DFT results

| formula | case | theory | remark | interatomic distance between bonded O and H atoms [Å] | interatomic distance between bonded O and Ta atoms [Å] | shortest H-bond length H···A (accepted from O) [Å] | H···O hydrogen-bond length (as donor) [Å] | vertical offset Δz from the highest non-H atom of the pre-adsorption surface [Å] |
|---|---|---|---|---|---|---|---|---|
| (101)-oriented α-cristobalite SiO2 with a single-silanol surface concentration of 4.9 × 10¹⁴ cm⁻² | O atom (in C6H19N3OTa; bonded to H and Ta; accepting 2 H bonds from O, donating an H bond to O) of the adsorbed product of the step O-Ta(NMe2)4* + H2O → O-Ta(NMe2)3(OH)* + HNMe2 (earlier: Ta(NMe2)5 binds at O-H and loses NMe2 as HNMe2), coverage 0.61 per nm² | r²SCAN+rVV10 | the product may have lower forms | 0.97 | 2.09 | 1.67 | 1.90 | 0.8 |